Calculations on WMo2N6 (#189) with HSE06 hybrid DFT yield a theoretical band gap Eg of 1.1 eV. Calculations on the (110) facet of Mn2Co2Al3 (#139) with r2SCAN meta-GGA yield an E_surf of 2.0 J/m2. With r2SCAN meta-GGA, we obtain for Mg3HfO5 (#7) a density ρ of 5.79 g/cm3 and an atomization energy per atom of 6.05 eV/atom. Calculations on Cu5FeRh6O13 (#187) with r2SCAN+U (remark: the magnetic order is undecided) yield a max. atomic moment of 3.63 Bohr magnetons and a magnetization of 0.00 T. With r2SCAN meta-GGA, we obtain for SrCa3Fe4Sn12 (#223) a formation energy of -0.2 eV/atom. Calculations on Ca2SnS4 (#81) with r2SCAN+rVV10 yield a shear modulus of elasticity of 21 GPa and a Young modulus of 54 GPa. Calculations on Sr2Ge2Si (#71) with r2SCAN meta-GGA yield a density ρ of 4.08 g/cm3, an energy above the lowest-energy combination of other phases of 298 meV/atom, an atomization energy per atom of 3.49 eV/atom and a density of states at the Fermi energy of 0.74 per eV per atom. Calculations on Cu3Be2O5 (#5) with r2SCAN+U yield a max. atomic moment of 0.66 Bohr magnetons, a magnetization of 0.00 T and an energy change from FM to the most stable non-FM ordering of -2 meV per magnetic atom. Calculations on CrTiO4 (#14) with r2SCAN meta-GGA yield a density ρ of 4.58 g/cm3, an energy above the lowest-energy combination of other phases of 53 meV/atom, an atomization energy per atom of 5.96 eV/atom and a density of states at the Fermi energy of 0.11 per eV per atom. With PBEsol+DMFT at 600 K, paramagnetic, we obtain for BaYCu2O5 (#123) (double counting: following, bands: pbesol, kelvin: 600) a DMFT gap in the paramagnetic phase of 0.0 eV, a ratio of the DMFT effective mass to the band mass of 1.52, a DMFT electronic specific heat coefficient per formula unit of 17.3 mJ/(mol K²), a largest PM-state long-lived site magnetic moment along one axis calculated with DMFT of 0.24 Bohr magnetons and a max. local √⟨m_z²⟩ (DMFT) of 0.90 Bohr magnetons. With r2SCAN meta-GGA, we obtain for MnCo2Ir (#123) a formation energy of -0.1 eV/atom. Calculations on CaVO3F (C2/m) with r2SCAN meta-GGA yield a mean atomic volume of 14 Å3/atom.